Simulation summary

| Formula | Symmetry | System | Method | Remark | Result |
|---|---|---|---|---|---|
| hydrolysis of the Si–N bond in the silicon nitride cluster model Si(OH)₃-NHSiH₃ by water in aqueous solution | - | 4 further explicit waters, in pure water, associative path | PBE0-D3(BJ)/SMD//B3LYP-D4 | this method missed its lab check; in ωB97M-V/SMD it lies below a neighboring minimum, so is no barrier from that side | ΔG‡(TS2, H transfer) measured from the separated reactants at 25 °C 77.7 kJ mol⁻¹; Gibbs free energy of TS3 (2 H transfers) relative to the separated reactants at 25 °C 73.2 kJ mol⁻¹ |
| B1 magnesium oxide | - | complex of substitutional Na on the Mg site and substitutional Li on the Mg site, in its lowest form at each charge | DD-r²SCAN | not checked against measurements | relaxation volume in charge state 0 6.5 Å^3 |
| wurtzite aluminum nitride | P6₃mc | substitutional Ta on the Al site, charge -1, spin 3/2, about Cs symmetry, nucleus: Ta with 5 N at 2.08 to 2.79 Å, part of the defect and with the most spin | hybrid DFT (HSE06) | transition-metal guests' couplings missed their lab check; sensitive to the k-mesh; rough, as it's sensitive to the k-mesh; the orbital term is left out, and may be large; the isotropic part lacks core polarization; in a test radical the isotropic part was over 25% off the all-electron value | axial component b of the ¹⁸¹Ta hyperfine tensor (A∥ = A_iso + 2b) 28.3 MHz |
| initial complex of NbH₂Cl₃ with AlH₃ on the gas-phase ligand-exchange pathway to NbH₃Cl₂ + AlH₂Cl | - | singlet | ωB97M-V//ωB97X-D3(BJ) | not checked against measurements | ΔH_298 with respect to the isolated reactants -127.7 kJ mol⁻¹ |
| the reaction SiH2I2* → SiHI2* + H* on Si-terminated IrSi(011) (axes b < a < c) precovered with 2.5 CH2CHCH2 per nm² | - | 1.57 nm² cell | RPBE//rev-vdW-DF2 | it may split as it lands; the reactant is unbound in this method, so this means little | activation barrier relative to the adsorbed reactant 0.84 eV |
| diamond(111), with one H on each top C atom | - | band of the rock of CH3 bonded to N (mixed with the antisymmetric Hf-N stretch of N bonded to two C and Hf; the 4th highest in wavenumber of 4 such; 3 modes per cell) at the reacting site after the step C-H* + Hf(NMe2)4 → C-Hf(NMe2)3* + HNMe2, 0.9 nm² cell | DFT (PBEsol) | not checked against measurements; the product may have lower forms | out-of-plane IR intensity per cell 3.4 km/mol |
| glassy GeSe₂ | - | one NH3 molecule, at one cell's lowest site, centred 2.51 Å from the nearest atom of the undisturbed glass, closest contact N to Se 2.71 Å | rev-vdW-DF2 on r²SCAN+rVV10 geometries | not checked against measurements; a learned potential made the glass; counted from a lower form of the glass | solution energy E_sol (gas-phase reference, negative = bound) -0.64 eV |
| a-GaZnO (Ga:Zn = 2:1) | - | Zn atom (neighbours O at 1.95, 1.99, 2.01 and 2.02 Å; nearest metal Zn at 2.94 Å; 2.43 Å from the defect) at interstitial H (charge +1; as a hydroxyl; nearest metals Ga at 2.4 Å, Zn at 2.4 Å, Ga at 2.6 Å, Ga at 3.1 Å and Ga at 3.3 Å) | HSE06 ΔSCF on r²SCAN geometries | not checked against measurements; a learned potential made the glass; without the cell's charged background, about 0.2 eV higher per unit of positive charge | XPS chemical shift ΔEb of the Zn 2p level relative to its mean in the defect-free film 0.83 eV |